First-principles data

We ran PBE on a (0 1 0)-oriented ordered Sc0.75In0.25N surface in P21/m, monoclinic (6.5 Å thick layer) and found that its ionization potential is 4.09 eV.
When ordered InP0.4As0.6 in Imm2, orthorhombic is calculated with PBE+D3(BJ), the volume is 27.6 Å³/atom.
We ran HSE06@PBE on N_{O} (next to 1 Ga and 2 Ge) in Ga2Al2GeO8 in C2/m, monoclinic (site fraction 1/16) and found that its theoretical widest gap near the Fermi level is 3.312 eV, its theoretical gap between filled and empty levels is 3.312 eV, its net spin moment of the cell is 1 μB and its largest spin moment on one atom is 0.298 μB.
We ran r²SCAN+rVV10 on a (0 1 0)-oriented orthorhombic KCNS surface (16.4 Å thick layer) and found that its surface energy is 0.30 J/m2.
We ran PBEsol on a (1 1 0)-oriented Ti2CN surface in P4/mmm, tetragonal (4.3 Å thick layer) and found that its density of states within about 0.2 eV of the Fermi level is 0.372 states/eV per atom.
We ran PBE on α-tantalum metal and found that its density of states within about 0.4 eV of the Fermi level is 1.323 states/eV per atom.
We ran PBEsol on W2MoGeSi5 in Cm, monoclinic and found that its volume is 13.6 Å³/atom.
When a neutral Ti vacancy in TiNi2Al in Fm-3m (32-atom cell, from the pure elements) is calculated with PBEsol, the formation energy is 2.87 eV.